Simulation summary

gaseous Sb(NMe2), name: (dimethylamido)antimony / ωB97M-V//ωB97X-D3(BJ) (remark: a ground state's spin is unsure) / Sb 5p weight in the hole orbital created by vertical ionization 62 % / N 2p weight in the hole orbital created by vertical ionization 30 % / H 1s weight in the hole orbital created by vertical ionization 6 % / rms radius of the hole orbital for vertical ionization 2.0 Å
gaseous Sb(CF3), name: (trifluoromethyl)antimony / ωB97M-V//ωB97X-D3(BJ) / Sb 5p weight in the hole orbital created by vertical ionization 95 % / rms radius of the hole orbital for vertical ionization 1.6 Å
gaseous SbH2(OMe), name: dihydrido(methoxo)antimony / ωB97M-V//ωB97X-D3(BJ) / Sb 5p weight in the hole orbital created by vertical ionization 60 % / Sb 5s weight in the hole orbital created by vertical ionization 17 % / H 1s weight in the hole orbital created by vertical ionization 16 % / rms radius of the hole orbital for vertical ionization 1.7 Å
gaseous Sb(vinyl), name: vinylantimony / ωB97M-V//ωB97X-D3(BJ) / Sb 5p weight in the hole orbital created by vertical ionization 86 % / C 2p weight in the hole orbital created by vertical ionization 14 % / rms radius of the hole orbital for vertical ionization 1.9 Å
gaseous Sb(SH), name: (sulfanyl)antimony / ωB97M-V//ωB97X-D3(BJ) / Sb 5p weight in the hole orbital created by vertical ionization 78 % / S 3p weight in the hole orbital created by vertical ionization 21 % / rms radius of the hole orbital for vertical ionization 1.9 Å
gaseous SbO, name: antimony monoxide / ωB97M-V//ωB97X-D3(BJ) / Sb 5p weight in the hole orbital created by vertical ionization 76 % / O 2p weight in the hole orbital created by vertical ionization 21 % / rms radius of the hole orbital for vertical ionization 1.7 Å